r2SCAN predicts that an O atom (bonded to 2 In, 1 Ga and 1 Zn; 2.68 Å from the defect) at interstitial H (charge -1; as H on metal; nearest metals Zn at 1.6 Å, Ga at 1.8 Å, Ga at 2.7 Å, In at 3.1 Å and Ga at 3.3 Å) in a-InGaZnO4 (remark: not checked against measurements; a learned potential made the glass; usually not the lowest form at this charge; without the cell's charged background, about 0.2 eV higher per unit of positive charge; with the core hole its sign may differ) has an initial-state O 1s binding-energy shift (relative to its element's mean in the defect-free film) of 0.08 eV and an initial-state O 1s binding-energy shift (relative to the same atom without the defect) of -0.30 eV.
r2SCAN predicts that an O atom (bonded to 4 Zn; 3.51 Å from the defect) at interstitial H (charge -1; as H on metal; nearest metals Zn at 1.7 Å, Zn at 1.7 Å, Zn at 2.6 Å, Zn at 2.6 Å and Zn at 2.7 Å) in a-In-Zn-O (cation ratio In:Zn = 1:3) (remark: not checked against measurements; a learned potential made the glass; usually not the lowest form at this charge; without the cell's charged background, about 0.2 eV higher per unit of positive charge; with the core hole its sign may differ) has an initial-state O 1s binding-energy shift (relative to its element's mean in the defect-free film) of -0.24 eV and an initial-state O 1s binding-energy shift (relative to the same atom without the defect) of -0.04 eV.